Simulation summary

formula & symmetry & case & theory & result \\
\hline
HfZrCTe & P-3m1 & W substituting for Hf, 1 in 8 & BEEF-vdW & density of electronic states g(E) within roughly 0.4 eV on either side of the Fermi level 0.299 states/eV per atom \\
scheelite gadolinium niobate & - & (0 0 1) slab, 11.0 Å thick film & hybrid DFT (HSE06) & electron affinity (EA) 2.94 eV \\